{"compound": "(2×1)-reconstructed Si(100) with each dimer atom capped by a single H compared with amorphous SiO₂ bearing 4.1 OH/nm²", "system": "initial uptake of tricarbonyl(trimethylenemethane)ruthenium with no inhibitor, under 10 Pa of precursor", "method": "transition-state theory on optB88-vdW//r2SCAN+rVV10 (no better than guessing on published processes)", "remark": "r2SCAN+rVV10 missed its lab check on sticking probabilities; first steps on ideal surfaces, not a film's selectivity; one patch of a glass that a learned potential made; the limits are for a further step that takes 1 s or no time; the reference surface relaxed to a lower form; the slab has a lower form; this approach missed its lab check on selectivity; uptake on H-terminated Si is rough", "lower limit of log₁₀[r_uptake(H-terminated Si)/r_uptake(SiO₂)] at 350 °C": -7.3, "upper limit at 350 °C of log10(uptake rate on H-terminated Si / uptake rate on SiO₂)": -3.4}